Q: What does DD-r²SCAN give for the Sr_Hf-C_O associate in ferroelectric orthorhombic HfO2 (global-minimum configuration found for each charge state) (remark: not checked against measurements)?
A: The (0/−1) acceptor level above the valence band is 3.64 eV, the pressure coefficient of ε(0/-1) − EV is 16 meV/GPa and the rate of change with pressure of EC − ET for the (0/-1) level is -5 meV/GPa.

Q: What does HISS give for Pt_Zn in wurtzite ZnO [P63mc, #186] (total magnetic moment 1 μB for q = +1 and 0 μB for q = 0) (remark: the spin is unsure; this method missed its lab check)?
A: The (+1/0) donor level above the valence band is 2.31 eV and the (+1/0) donor level below the conduction band is 1.15 eV.

Task: estimate the r2SCAN result for Zr on Ga's site next to a vacancy of O in β-Ga2O3 [C2/m] (on the Ga site with 6 O neighbours at a mean 2.00 Å and the O site with 4 Ga neighbours at a mean 2.01 Å, net spin 1 μB at charge +2 and 0 μB at charge +1, in a metastable form at charge +2 and +1) (remark: one charge is never the lowest (negative U); the pair isn't bound at some charges; this method missed its lab check).
Answer: (+2/+1) double donor level above the valence band 1.46 eV and (+2/+1) double donor level below the conduction band 1.56 eV

Task: estimate the HISS result for Rh on Ga's site in zinc-blende GaP [F-43m] (net spin 2 μB at charge 0 and 3 μB at charge -1, in a metastable form at charge 0) (remark: this method missed its lab check).
Answer: (0/−1) acceptor level above the valence band 0.95 eV and (0/−1) acceptor level below the conduction band 1.60 eV

Task: estimate the HSE06 result for the Li_i-Mg_Si associate in α-quartz SiO2 (global-minimum configuration found for each charge state) (remark: not checked against measurements).
Answer: (0/−1) acceptor level above the valence band 2.00 eV, pressure coefficient of ε(0/-1) − EV -3 meV/GPa and rate of change with pressure of EC − ET for the (0/-1) level 108 meV/GPa

Task: estimate the HSEsol result for a vacancy on the C sublattice adjacent to vanadium replacing Si in 4H-SiC [P63mc, #186] (global-minimum configuration found for each charge state) (remark: the spin is unsure; not checked against measurements).
Answer: (0/−1) acceptor level above the valence band 1.70 eV, pressure coefficient of ε(0/-1) − EV -3 meV/GPa and rate of change with pressure of EC − ET for the (0/-1) level 5 meV/GPa